HISS gives Pd2PtSn (space group P4/mmm) a bulk modulus of 189 GPa.